Q: What does rev-vdW-DF2 give for hydrogen ingress at the (111) face of copper (weakest-bound atom of a 15.8 atoms/nm² H adlayer (8 per supercell), from its preferred adsorption site to its preferred subsurface site in the top 2.15 Å, others still adsorbed) (remark: not checked against measurements)?
A: The overall barrier height excluding zero-point energy is 0.48 eV, the barrier zero-point correction ΔZPE is 0 eV and the pre-exponential factor at 300 °C is 9.8e+12 s⁻¹.

Task: estimate the r2SCAN-D4/SMD//B3LYP-D4 result for the silicon nitride wet-etch step in which aqueous H3O⁺ breaks the Si-N bond of the model cluster SiF3-NHSiH3 by acid hydrolysis (3 additional explicit water molecules, 1 M etchant, associative mechanism) (remark: this method missed its lab check; a structure keeps a stray imaginary mode; probably too high, as the hydronium must stay beside the bond).
Answer: relative free energy at 25 °C of the adduct formed as the second intermediate, with the sum of the isolated reactants set to zero 2.3 kJ/mol

Task: estimate the r2SCAN + T-matrix and Boltzmann transport result for the In_Si defect in zinc-blende Ge0.5Si0.5 (F-43m) (ordered model, q = -1, without phonon-carrier scattering) (remark: this method missed its lab check on dopants that give free carriers; the real, disordered material conducts heat much less well).
Answer: lattice thermal conductivity κL (300 K, 1e17 defects/cm³) 127 W/mK, kL (300 K, defect conc. 1e18 cm⁻³) 119 W/mK, κph (T = 300 K, n_def = 1 × 10¹⁹ cm⁻³) 90.4 W/mK, lattice thermal conductivity at 300 K for a defect concentration of 1 × 10²⁰ cm⁻³ 47.2 W/mK and κph (T = 300 K, n_def = 1 × 10²¹ cm⁻³) 18.4 W/mK

Task: estimate the r2SCAN+rVV10 result for the etch step *Ga + *OH + HCl(g) → *Ga-Cl + H2O(g) (HCl turning OH into H2O) on GaN(0001) (0.75 ML OH + 0.25 ML H2O, occupying all Ga top sites) (cell area 1.05 nm²) (remark: not checked against measurements; a better way to the gas may need less; a higher saddle may lie on the way; other bonds change too; the polar slab has an unscreened field; the saddle covers only a later part of the step; the saddle may be that of another motion; the surface is metastable, as it has a lower form).
Answer: overall activation barrier including product desorption (maximum energy increase from any state to a subsequent one) 0.52 eV

Task: estimate the a collision-limit estimate on PBE0-D3(BJ) result for the gas-phase reaction WBr4 → WBr3 + Br (remark: not checked against measurements).
Answer: upper-limit estimate of log10(k∞ / s⁻¹) at T = 200 °C -17.4, upper-limit estimate of log10(k∞ / s⁻¹) at T = 300 °C -11.3 and upper-limit estimate of log10(k∞ / s⁻¹) at T = 400 °C -7.1

Q: What does r2SCAN+rVV10 give for the reaction BCl3(g) + H* → BCl2* + HCl(g) (exchange with a surface group; the two bonds swap partners) at a surface Si atom on H-covered Si(110) (1.25 nm² cell)?
A: The zero-point vibrational contribution to the activation energy out of the adsorbed precursor state is -0.08 eV, the ΔZPE of the transition state relative to the separated reactants is -0.06 eV, the ΔZPE_ads before reaction is 0.01 eV and the zero-point vibrational energy (ZPVE) correction to the reaction energy between separated reactants and separated products is -0.04 eV.

Task: estimate the ωB97X-D3(BJ) result for gaseous HfCl(OMe)⁺ (doublet, cation of: chloro(methoxo)hafnium).
Answer: Hf-Cl internuclear distance 2.262 angstrom, Hf-O internuclear distance 1.822 angstrom and bond angle ∠(Cl–Hf–O) 111 degrees

Task: estimate the transition-state theory with Eckart tunneling on r2SCAN-D4//ωB97X-D3(BJ) result for the gas-phase abstraction pathway from MoOCl3 + H to MoOCl2 + HCl (remark: not checked against measurements).
Answer: log₁₀ of the rate coefficient in cm³ molecule⁻¹ s⁻¹ at 100 °C in the high-pressure limit -10.2, log₁₀ of the rate coefficient in cm³ molecule⁻¹ s⁻¹ at 200 °C in the high-pressure limit -10.2, log₁₀ of the rate coefficient in cm³ molecule⁻¹ s⁻¹ at 300 °C in the high-pressure limit -10.2 and log₁₀ of the rate coefficient in cm³ molecule⁻¹ s⁻¹ at 400 °C in the high-pressure limit -10.2

Q: What does r2SCAN+rVV10 give for a surface F atom (bonded to 2 Hf; 0.1 Å above the adsorbate-free surface's top heavy atom; one of 2 alike) beside reacted F2 (split into 2 × F (on Hf)) on monoclinic HfO2 (-111) surface after fluorination (18.3 × 10¹⁴ F atoms/cm²) (adsorbate coverage of 0.76 per nm²) (remark: the surface is metastable, as it has a lower form; other products may be lower)?
A: The shortest F–Hf bond is 2.08 angstrom and the longest F-Hf bond distance is 2.16 angstrom.

Q: What does optB88-vdW//PBE0-D3(BJ) give for the gas-phase reaction AlH2(iPr-amd) → AlH(CH3CH(CH3)NC(CH2)NCH(CH3)CH3) + H2 (iPr-amd: N,N'-diisopropylacetamidinate) (remark: the same calculation in ωB97M-V missed its lab check on main-group barriers)?
A: The single-step activation enthalpy at 298 K is 192.8 kJ/mol.

Task: estimate the harmonic transition-state theory on rev-vdW-DF2 result for SiHCl3* → SiCl3* + H* on the Mo/Si-terminated (110) surface of tetragonal MoSi2 (remark: this method missed its lab check on barriers; the saddle is mainly another motion than the bond's breaking).
Answer: log10 of the rate constant of the forward reaction in s⁻¹ at 200 °C 10.7, log10 of the rate constant of the forward reaction in s⁻¹ at 300 °C 11.0, log10 of the rate constant of the forward reaction in s⁻¹ at 400 °C 11.1, log10 of the reverse rate coefficient in s⁻¹ per surface site at 300 °C, for unit coverages of the reacting species 10.3 and reactive sticking coefficient at 300 °C (log10) 0.0

Task: estimate the r2SCAN+rVV10 on rev-vdW-DF2 geometries result for single Sr atom on freestanding 1H-TaS2 monolayer with one S vacancy in the top S layer (remark: this method missed its lab check; noisy, as this method makes the sheet falsely magnetic).
Answer: saddle-point energy for permeation relative to the free atom 1.11 eV and energy at the top of the pass-through path measured from the adatom state on the pristine monolayer 6.11 eV

Q: What does HSE06 on r2SCAN geometries give for a Ga atom (bonded to 4 O; 3.82 Å from the defect) at an O vacancy (charge +2; the missing O was bonded to 2 In and 1 Ga; nearest metals In at 2.6 Å, In at 2.6 Å, Zn at 2.8 Å, In at 2.9 Å and Ga at 3.1 Å) in amorphous InGaZnO4 (cooled at 270 K/ps) (remark: such values missed their lab check; a learned potential made the glass)?
A: The gallium-71 quadrupolar coupling C_Q is 18.9 MHz.

Q: What does DD-PBE0 on HSE06 geometries give for interstitial O in beta-Si3N4 (P63/m) (charge -1, spin 1/2, about Cs symmetry, nucleus: N with 3 Si at 1.70 to 1.77 Å, 2.52 Å from the atom with the most spin, mean of 2 alike) (remark: this charge is never the stable one)?
A: The a_iso(¹⁴N) is -1.35 MHz, the nitrogen-14 anisotropic hyperfine parameter (A∥ − a)/2 is 0.30 MHz, the CQ(¹⁴N) is -2.58 MHz and the integrated spin magnetization in the atom's Voronoi volume is -0.001 electrons.

Task: estimate the r2SCAN+rVV10 result for Na adatom on free-standing monolayer 2H-MoTe2 (remark: not checked against measurements).
Answer: formation enthalpy of the neutral defect with respect to bcc Na -0.07 eV

Q: What does DFT-HSE06 give for tetragonal (P42/nmc) ZrO2 co-doped with Al on 3.12% and Sc on 3.12% of the cation sites, with compensating vacancies on 1.56% of the O sites (stress-free, Zr30AlScO63 SQS supercell, one configuration) (remark: not checked against measurements)?
A: The shortest edge length of the pseudo-cubic unit cell is 5.067 angstrom, the median of the three pseudocubic lattice parameters is 5.067 angstrom and the longest pseudocubic lattice parameter is 5.177 angstrom.

Q: What does r2SCAN ΔSCF give for an O atom (neighbours Ga at 1.92 Å (which has 4 O), Zn at 1.99 Å (4 O), In at 2.15 Å (5 O), In at 2.48 Å (6 O); 2.55 Å from the defect) at an O vacancy (charge 0; the missing O was bonded to 2 In, 1 Ga and 1 Zn; nearest metals In at 1.4 Å, Ga at 1.7 Å, Zn at 2.5 Å, In at 2.5 Å and In at 3.7 Å) in a-InGaZnO (In:Ga:Zn = 3:1:1) (remark: not checked against measurements; a learned potential made the glass)?
A: The XPS chemical shift ΔEb of the O 1s level relative to its mean in the defect-free film is 0.27 eV.

Q: What does ωB97M-V//ωB97X-D3(BJ) give for the removal of CF3 from gaseous W(CF3)Cl5 to leave WCl5 (remark: not checked against measurements)?
A: The bond dissociation energy at 0 K is 0.81 eV.

Q: What does DFT-r2SCAN give for a Si vacancy near the interface of coherently strained Si0.75Ge0.25 on a Si(001) substrate (7.5 Å into the Si from interface 1, at a site bonded to 4 Si, Fermi level at the VBM of Si0.75Ge0.25, against Si) (remark: one site in one model; not checked against measurements)?
A: The ΔHf (q = +2) is 4.44 eV, the ΔHf (q = +1) is 4.18 eV, the ΔHf (q = 0) is 4.01 eV, the ΔHf (q = -1) is 4.28 eV and the ΔHf (q = -2) is 4.69 eV.

Task: estimate the HSE06 on r2SCAN+rVV10 geometries result for P21/c ZrO2 co-doped with 6.25% La and 6.25% Ga on the cation sublattice, charge-compensated by vacancies on 3.12% of O sites (stress-free, Zr28La2Ga2O62 SQS supercell, one configuration) (remark: not checked against measurements; the polar phase is strongly distorted).
Answer: energy difference from the polar Pca2_1 phase, E − E(Pca2_1) -34.2 meV per formula unit

Q: What does r2SCAN ΔSCF give for a Zn atom (with a share of the trapped electrons; neighbours O at 1.92, 1.94 and 1.98 Å; nearest metal Zn at 2.69 Å; 2.18 Å from the defect) at an O vacancy (charge 0; the missing O was bonded to 3 In and 2 Zn; nearest metals In at 1.5 Å, Zn at 2.2 Å, Zn at 2.3 Å, In at 2.6 Å and In at 2.6 Å) in amorphous In-Zn mixed oxide with a molar In-to-Zn ratio of 1:5 (remark: not checked against measurements; a learned potential made the glass)?
A: The XPS chemical shift ΔEb of the Zn 2p level relative to its mean in the defect-free film is -0.27 eV.

Q: What does LAK on r2SCAN geometries give for an O atom (bonded to 3 In and 1 Zn; 3.27 Å from the defect) at an O vacancy (charge 0; the missing O was bonded to 1 In and 3 Zn; nearest metals In at 1.3 Å, Zn at 1.7 Å, Zn at 2.4 Å, Zn at 2.6 Å and Zn at 3.5 Å) in amorphous In-Zn mixed oxide with a molar In-to-Zn ratio of 1:2 (remark: such values missed their lab check; a learned potential made the glass)?
A: The oxygen-17 quadrupolar coupling C_Q is -1.42 MHz.

Q: What does ωB97M-V//ωB97X-D3(BJ) give for removal of one neutral fluorine atom from gaseous C2F5COF⁻ to leave CF3CFCFO⁻ (parent molecule: pentafluoropropionyl fluoride) (remark: not checked against measurements)?
A: The E_diss at 0 K is 2.22 eV.

Q: What does rev-vdW-DF2 give for the reaction CoCp(CO)2* + O* → Co(cyclo[CCHCHCHCH])(CO)2* + OH* on Co(0001)?
A: The dTS(C-H), breaking bond is 1.51 angstrom, the H-O bond length in the transition state (forming bond) is 1.20 angstrom, the ν‡ (magnitude of the imaginary frequency, fixed slab) is 1412 cm⁻¹, the net charge on the adsorbate at the saddle point (Bader partitioning) is -1.86 e and the zero-point vibrational energy correction to the forward reaction barrier is -0.20 eV.

Task: estimate the scalar-relativistic LDA result for an isolated system of one neutral phosphorus atom and one neutral tellurium atom (lowest electronic state found, relative to the separated-atom limit) (remark: not checked against measurements).
Answer: two-body interaction energy at 0.25 Å separation 8226.8 eV, two-body interaction energy at 0.3 Å separation 5488.9 eV, two-body interaction energy at 0.35 Å separation 3775.4 eV, two-body interaction energy at 0.4 Å separation 2652.8 eV, two-body interaction energy at 0.45 Å separation 1919.0 eV and two-body interaction energy at 0.5 Å separation 1429.6 eV

Task: estimate the DFT-r2SCAN result for alpha-titanium (P6_3/mmc) (remark: not checked against measurements; the lattice has imaginary phonons at 295 K in one or more functionals).
Answer: ballistic-limit conductance per cross-sectional area, current crossing the (0001) plane 0.684 ×10¹⁵ S/m², ballistic-limit conductance per cross-sectional area, current crossing the (10-10) plane 0.593 ×10¹⁵ S/m², ballistic-limit conductance per cross-sectional area, current crossing the (11-20) plane 0.609 ×10¹⁵ S/m², ballistic-limit conductance per cross-sectional area, current crossing the (10-11) plane 0.619 ×10¹⁵ S/m² and direction-averaged specific Sharvin conductance 0.630 ×10¹⁵ S/m²

Task: estimate the DFT-r2SCAN result for an As DB (neighbors: 2 Ga, 1 Al) near the Al2O3/GaAs(001) interface (As-terminated GaAs) (1.0 Å into the GaAs from interface 2, the lower As-terminated (001) face of GaAs against Al2O3, total charge +1, reaction: among the atoms of As-H + H in a bond of the channel, a step that breaks As-Al and As-H and forms As-H and Ga-As) (remark: one path at one site in one model; a more direct path may be much lower; only H's modes are counted; not checked against measurements).
Answer: ΔE_ZPE‡ (forward, H) -0.083 eV, zero-point energy of the transition state minus that of the reactant state, with deuterium -0.059 eV, change in reverse barrier height due to zero-point energy, H case -0.105 eV, zero-point correction to the reverse barrier with deuterium -0.075 eV, change in reaction energy due to zero-point energy, for hydrogen 0.022 eV and ZPE correction to the reaction energy (D) 0.015 eV

Q: What does r2SCAN+rVV10 give for HfCl4 adsorbed on a full inhibitor layer of butylphosphonic acid (bound by BuPO3H2 → PC4H10O3* + ½ H2; 5.9 per nm²), less one molecule per cell, on pristine Mo(110) (supercell area of 1.54 nm²) (remark: the reference layer relaxed to a lower form)?
A: The shortest hafnium–hydrogen distance, from the molecule to an inhibitor is 3.14 angstrom, the z(Hf, precursor) − z(top heavy atom, undisturbed layer) is 2.6 angstrom and the net charge of the adsorbed molecule by Bader charge analysis is -0.10 e.

Task: estimate the transition-state theory on ωB97M-V//r2SCAN+rVV10 result for the reaction O-H* + HfCp(NMe2)3 → O-Hf(NMe2)3* + CpH (HfCp(NMe2)3 = (cyclopentadienyl)tris(dimethylamido)hafnium) on methylated amorphous SiO2 (a model of SiOCH), with 2.8 Si-CH3 and 1.4 OH per nm² (1.45 nm² cell, gas at 10 Pa) (remark: r2SCAN+rVV10 missed its lab check on sticking probabilities; one patch of a glass that a learned potential made; the slab may have a lower form; with estimated vibrations).
Answer: common logarithm of the net per-site reaction rate in s⁻¹ at 150 °C, competition from other reactions ignored -6.2, common logarithm of the net per-site reaction rate in s⁻¹ at 250 °C, competition from other reactions ignored -5.7, common logarithm of the net per-site reaction rate in s⁻¹ at 350 °C, competition from other reactions ignored -5.3 and common logarithm of the net per-site reaction rate in s⁻¹ at 450 °C, competition from other reactions ignored -5.0

Q: What does r2SCAN-D4//ωB97X-D3(BJ) give for the polar dissociation of an isolated CClI2 molecule to CI2⁺ and Cl⁻ by electron impact (remark: not checked against measurements)?
A: The thermodynamic energy threshold E_thr at 0 K is 7.59 eV.

Task: estimate the optB88-vdW//rev-vdW-DF2 result for adsorbed CH3CH(CH3)CH3 on Al-terminated Al3Ti(110) (remark: the same calculation in rev-vdW-DF2 missed its lab check on binding energies).
Answer: harmonic ΔG_ads at 200 °C, 10 Pa 0.67 eV, harmonic ΔG_ads at 300 °C, 10 Pa 0.89 eV and harmonic ΔG_ads at 400 °C, 10 Pa 1.10 eV

Q: What does r2SCAN+rVV10 give for calcium- and tantalum-codoped wurtzite GaN, with 8.33% and 4.17% of cation sites occupied, respectively (stress-free, Ga42Ca4Ta2N48 SQS supercell, one configuration)?
A: The ECN of Ga is 3.9, the mean interatomic distance from Ga to its bonded neighbors is 1.951 angstrom, the ECN of Ca is 4.0, the mean interatomic distance from Ca to its bonded neighbors is 2.251 angstrom, the ECN of Ta is 3.9 and the mean interatomic distance from Ta to its bonded neighbors is 1.941 angstrom.